Computed values

hybrid DFT (HSE06) predicts that K4TlI5 [I4/m, no. 87] has a calculated E_g^dir of 4.10 eV, a calculated E_gap with SO coupling of 3.61 eV and a calculated spin-orbit-corrected direct band-gap energy of 3.61 eV. DFT (r2SCAN) predicts that MgZn2Al3 [Immm] has a bulk modulus B_0 of 73 GPa. DFT (r2SCAN) gives Zr4Ga3Ge [Pmm2, no. 25] a bulk resistivity times mean free path along the axis where the product is largest of 31.4 ×10⁻¹⁶ Ω m². r2SCAN+SOC predicts that FePt4ZnGa2 [P4/mmm, no. 123] has an anisotropy constant K of 4.81 MJ/m³ and a magnetocrystalline anisotropy energy of 3.5 meV per magnetic atom. DFT (r2SCAN) predicts that Ac(OH)S [P3m1] has an average Bader volume of Ac of 23.1 Å^3, an average Bader volume of O of 13.4 Å^3, an average Bader volume of H of 2.4 Å^3 and an average Bader volume of S of 31.4 Å^3. r2SCAN+U predicts that Sr2ZnNi2(PO4)4 [P1] has an electron density-of-states effective mass of 4.2 m0, an effective density of states at the conduction band edge at room temperature of 2.2e+20 per cm³, a CB1–CB2 separation within the CBM spin channel of 0.09 eV, an energy offset to the CBM of the other spin channel of 2.27 eV, an effective mass of a hole (m*_h) of 12 m0 and a density of states effective mass of holes of 5.6 m0. DFT (r2SCAN) predicts that TmNiGa4 [Cmcm, no. 63] has a bulk modulus B_0 of 102 GPa. DFT (r2SCAN) gives TiPd6Tl [P4/mmm, no. 123] a 6p orbital population per Tl atom (occupied states) of 1.8 and a Tl 6p-band center vs. E_F (occupied states) of -3.60 eV. r2SCAN+U gives lithium cerium tetraphosphate [C2/c, no. 15] a formation energy relative to the convex hull of 0.0 meV per atom and a ρ of 3.30 g/cm^3. r2SCAN+U gives NaMnAs2O7 [C2, no. 5] an energy separation to the next valence band of the same spin of 1.02 eV. DFT (r2SCAN) gives YPdPtIn [P-3m1] an Y-4d N(E_F) per eV per Y atom of 0.67, a Pd-4d N(E_F) per eV per Pd atom of 0.20, a Pt-5d N(E_F) per eV per Pt atom of 0.19, an In-5s N(E_F) per eV per In atom of 0.048 and an In-5p N(E_F) per eV per In atom of 0.79. r2SCAN+rVV10 gives Cs2Np2PuTe6 [C2/m, no. 12] an atomic volume of 43 Å³ per atom. DFT (r2SCAN) gives Ni3Pt2Si2 [C2/m, no. 12] an elastic stiffness constant C11 of 345 GPa, an elastic stiffness constant C12 of 207 GPa, an elastic stiffness constant C13 of 177 GPa, an elastic stiffness constant C22 of 328 GPa, an elastic stiffness constant C23 of 165 GPa and an elastic stiffness constant C33 of 274 GPa. hybrid DFT (HSE06) gives C11H11ClN2O [P21, no. 4] a calculated E_g^dir of 3.61 eV and a calculated E_gap with SO coupling of 3.61 eV. r2SCAN+rVV10 gives C34H28CoN4O10 [P-1, no. 2] a nearest-neighbour bond length d(Co–O) of 2.06 Å. DFT (r2SCAN) gives Ca4AsP2 [I-42d, no. 122] a ΔE_f of -1.3 eV atom⁻¹. DFT (r2SCAN) predicts that Hf3Nb2Sn3 [P63/mcm, no. 193] has a density of states at the Fermi level of 0.66 per eV per atom. DFT (r2SCAN) predicts that Ta6O [C2/m, no. 12] has a bulk modulus B_0 of 231 GPa. r2SCAN+rVV10 predicts that CuHgTeCl [Pbam] has a nearest-neighbour bond length d(Cu–Cl) of 2.22 Å, a nearest-neighbour bond length d(Cu–Te) of 2.50 Å and a nearest-neighbour bond length d(Hg–Te) of 2.69 Å. DFT (r2SCAN) predicts that YNb2Ge2 [I4/mmm, no. 139] has an EFG V_zz (Ge) of 5.96 ×10²¹ V/m², a Ge quadrupolar asymmetry parameter η_Q of 0.00, a Ge quadrupolar coupling constant C_Q (absolute value) of 28.3 MHz and a highest NQR transition frequency for Ge of 4.71 MHz. r2SCAN+SOC predicts that ZrW2Fe9 [R-3m, no. 166] has an anisotropy constant K of -4.84 MJ/m³, a magnetocrystalline anisotropy energy of -0.53 meV per magnetic atom and a μ₀M_spin of 1.52 T. DFT (r2SCAN) predicts that CsRbSiO3 [C2/m, no. 12] has an EFG V_zz (Cs) of 3.96 ×10²¹ V/m², a Cs quadrupolar asymmetry parameter η_Q of 0.02, a Cs quadrupolar coupling constant C_Q (absolute value) of 0.328 MHz, a highest NQR transition frequency for Cs of 0.070 MHz, an EFG V_zz (Rb) of -4.07 ×10²¹ V/m² and a Rb quadrupolar asymmetry parameter η_Q of 0.61. DFT (r2SCAN) gives Cs2GaF5 [P4/mmm] a basal-plane hole effective mass of 14 m0 and an effective hole mass along the crystallographic c axis of 7.3 m0. DFT (r2SCAN) gives ordered NaAlSe0.5S1.5 [C2, no. 5] an electron effective mass of 0.30 m0. r2SCAN+rVV10 predicts that ordered La2Sn0.5Si0.5Te [P2/m, no. 10] has a solar-weighted absorptance of an optically thick sample of 62 %, a fraction of daylight transmitted by a 10-nm-thick film of 41 %, a width of the photon-energy range with hyperbolic dispersion of 0.00 eV and an average interband ε₂ between 800 and 2500 nm of 14. DFT (r2SCAN) gives Ca2Au7Al3 [P2/m, no. 10] a real dielectric function ε_1(633 nm) of -13 and an absorptive part ε_2 of the complex permittivity for 633 nm light of 8.9. DFT (r2SCAN) predicts that NbRh [Pmma, no. 51] has a L* of 82, a CIELAB a* of 0.00, a CIELAB b* of 1 and a C* of 1. DFT (r2SCAN) gives ScHf2Sn2 [P4/mbm, no. 127] a J_s of 0.065 T and a spin polarization at E_F of -6 %. hybrid DFT (HSE06) predicts that SnTe3 [Cmcm, no. 63] has a calculated energy gap of 0.0 eV. DFT (r2SCAN) predicts that IrAu2Zn5 [I4/mmm] has a shear elastic modulus of 44.9 GPa, an E of 122 GPa, a Poisson's ratio ν of 0.36, a ρ of 12.9 g/cm^3, a bulk modulus of 149 GPa and a universal elastic anisotropy (A_U) of 1.2. DFT (r2SCAN) predicts that BaCoIrGe2 [I-4m2] has a nearest-neighbour bond length d(Co–Ge) of 2.39 Å, a nearest-neighbour bond length d(Ir–Ge) of 2.39 Å and a nearest-neighbour bond length d(Ba–Ge) of 3.43 Å. DFT (r2SCAN) gives Tl3NbO4 [Imm2, no. 44] a ΔE_f of -1.7 eV atom⁻¹.